Calculated properties

According to r²SCAN, In4 La1 Pt1 (space group Cmcm) has a mean Bader charge (La) of 1.44 e, a mean Bader charge (Pt) of -1.49 e and a mean Bader charge (In) of 0.01 e.